First-principles data

With r²SCAN, we obtain for a substitutional Ni impurity at the Pd site in L12 Pd<sub>3</sub>Sn (1 of 24 replaced) a net spin moment of the cell of 0.074 μB and a largest spin moment on one atom of 0.092 μB. Calculations on IrCo<sub>4</sub>Al<sub>5</sub> (P4/mmm) with PET-OMat-S (machine-learned potential) yield an energy of formation of -0.67 eV/atom.